First-principles data

Co3Si, film, in (100) orientation,, thickness ~8 Å, Fe replacing the outermost Co atoms by HSE06 (remark: doubtful: the cells may differ in a second way, such as a distortion that only some of them made, so their differences needn't come from the stated change) => work function 4.65 eV
tetragonal Al8Rh(110) slab (space group I4/mmm, No. 139), 11.9 Å thick film by HSE06 (remark: doubtful: it includes the strain energy of another functional's geometry) => surface energy 1.09 J/m2
orthorhombic InNa5O4 (space group Pmmn, No. 59) by HSE06 => formation energy -1.41 eV/atom
monoclinic TaHfSe2Te2 (space group P2/m, No. 10), Bi dopant on a Hf site (Bi_Hf), 1 in every 4 substituted by PBEsol (remark: doubtful: it includes the strain energy of another functional's geometry) => substitution energy 3.18 eV
orthorhombic Al3Zr2Hf2 (space group Cmmm, No. 65), neutral C interstitial defect (C_i), 28-atom supercell, referenced to the pure elements by LAK (remark: doubtful: it includes the strain energy of another functional's geometry) => formation energy 1.65 eV
TiSe2 (space group R-3m), sheet, 3 layers by r2SCAN+D3(BJ) => cleavage energy 0.40 J/m2
monoclinic CdK2SbH(010) slab (space group P21/m, No. 11), 9.6 Å thick film by PBEsol => ionization energy 3.44 eV
Sn2OFBr (space group Cmme), (110) surface, 7.7 Å film by HISS => theoretical smallest direct gap 2.902 eV